v2-sregTM predicts that lutetium substituting for niobium (LuNb) in NbIr (#123) (Lu doping level: 25%) has a D(E) averaged from about 0.4 eV below to about 0.4 eV above EF of 0.886 states/eV per atom.
AM05 predicts that Ba substituting for Cs in CsMg2Zn2As3 (P-4m2) (1 in 4) has a calculated maximum bandgap in the neighbourhood of the Fermi energy of 0.803 eV and a calculated HOMO-LUMO gap of 0.000 eV.
r2SCAN0 gives a neutral As vacancy (next to 1 B) in Al3B2As5 (Cm) (30-atom cell) (remark: doubtful: the run may have ended in a false, metastable or unconverged electronic or spin state) a calculated maximum bandgap in the neighbourhood of the Fermi energy of 0.290 eV, a calculated HOMO-LUMO gap of 0.000 eV and a maximum local spin moment of 0.185 μ_B.
DFT (r2SCAN) gives a neutral oxygen-site vacancy (VO) (1-fold site) in ordered Rb₀.₅K₀.₅IO₃ (#6) (30 atoms per supercell, pure elements as reference) (remark: doubtful: two programs disagree under PBEsol) a defect formation energy of 1.69 eV.
DFT-PBEsol predicts that a neutral boron interstitial defect (Bᵢ) in Y₆PdIn₂ (#189) (27 atoms per supercell, pure elements as reference) has a defect formation energy of 0.19 eV.
PBEsol+DMFT predicts that the (010) surface plane of Sc₂PtPdGa₄ (#38) (8.4 Å slab) has a max. long-lived d moment (PM state) of 0.020 μ_B, a max. d-shell μ_inst of 0.761 μ_B and a ratio of the quasiparticle effective mass to the band mass of 1.002.
r2SCAN+SOC gives the (11-20) surface plane of PtAu₃ (#187) (8.4 Å slab) (remark: doubtful: it includes the strain energy of another functional's geometry) a surface energy σ of 1.29 J m⁻².
optB88-vdW predicts that a sheet of YHBrI (P63mc) (1 layer) (remark: doubtful: it includes the strain energy of another functional's geometry) has a formation energy per atom of -1.64 eV atom⁻¹.
DFT-PBEsol predicts that La₃YBi₄ (#65) has a cell volume per atom of 34.0 A^3/atom.
DFT-PBEsol predicts that Ti substituting for Nb in Nb3Cr3C (Fd-3m) (1 in 12) has a substitution energy E_sub of -0.22 eV.
DFT-PBEsol predicts that vanadium substituting for molybdenum in WC-type molybdenum monocarbide (1-in-18 replacement) has a D(E) averaged from about 0.4 eV below to about 0.4 eV above EF of 0.266 states/eV per atom.
DFT-PBEsol gives MnCo₂Sn (#123) a D(E) averaged from about 0.4 eV below to about 0.4 eV above EF of 0.557 states/eV per atom, a spin polarisation near the Fermi level of 31.00 %, a G_Hill of 86.70 GPa, a Young's modulus E in the Hill approximation of 225.7 GPa, an elastic stiffness coefficient c11 of 312.3 GPa and an elastic stiffness coefficient c12 of 89.71 GPa.
HSEsol gives a neutral magnesium-site vacancy (VMg) (site 3 of 3) in Mg₆LaCu₂ (#123) (72-atom simulation cell) a D(E) averaged from about 0.4 eV below to about 0.4 eV above EF of 0.455 states/eV per atom.
hybrid DFT (HSE06) predicts that the (001) surface plane of SnS (tin(II) sulfide) (#129) (5.7 Å slab) has a VBM depth below vacuum of 4.72 eV. Experiment gives SnS (Pnma) an ionisation energy of 4.71 eV (single crystal, 300 K, XPS).
DFT (r2SCAN) predicts that a neutral copper-site vacancy (VCu) in TiCuAl₄ (#139) (24 atoms per supercell, pure elements as reference) has a defect formation energy of 1.64 eV.
DFT-PBEsol gives Y substituting for Ba in NaBa4B3N6 (Im-3m) (1 in 16) a calculated maximum bandgap in the neighbourhood of the Fermi energy of 2.091 eV and a calculated HOMO-LUMO gap of 0.000 eV.
r2SCAN+SOC predicts that the (110) surface of HfTi3Cu2 (P4mm) (4.2 Å film) has a D(E) averaged from about 0.2 eV below to about 0.2 eV above EF of 1.586 states/eV per atom.
hybrid DFT (HSE06) predicts that a neutral Cu-on-Al antisite (site 5 of 5) in Ag2Cu5Al5 (P3m1) (48-atom cell, from the pure elements) (remark: doubtful: it includes the strain energy of another functional's geometry) has a defect formation energy of -0.65 eV.
PET-OMat-S (machine-learned potential) gives a neutral scandium-on-magnesium antisite (ScMg) in ordered Mg₀.₅Zn₀.₅Sc (#123) (32 atoms per supercell, pure elements as reference) a defect formation energy of 0.48 eV.
TM predicts that Fe₄RuCo₄Ni (#6) (remark: doubtful) has a magnetic moment per atom of 1.92 μ_B/atom.
DFT-PBEsol predicts that BaSi4O9 (P-6c2) has a formation energy per atom of -2.94 eV atom⁻¹.
DFT (r2SCAN) predicts that ordered CdAl₀.₂₅Ga₀.₇₅BiTe (#160) has a formation energy per atom of -0.27 eV atom⁻¹.
v2-sregTM gives the (110) surface plane of CaAgGa₄ (#12) (10.2 Å slab) (remark: doubtful: the cells may differ in a second way, such as a distortion that only some of them made, so their differences needn't come from the stated change) a workfunction of 4.09 eV.
DFT (r2SCAN) predicts that silicon substituting for phosphorus (SiP) in AgZnPS₄ (#82) (1-in-5 replacement) has a lattice constant a of 5.806 angstrom, a c lattice constant of 9.212 angstrom, an average bond length at the dopant site (4 nearest neighbors) of 2.124 angstrom and a volume change per atom of 0.085 %.